Simulation summary

Q: What does PET-MAD-S 1.6 (machine-learned potential) give for Pd6TeSe7 (#8) (remark: doubtful: it includes the strain energy of another functional's geometry)?
A: The energy of mixing from Pd3Te4 and Pd3Se4 in the R-3m structure is 4.054 meV/atom.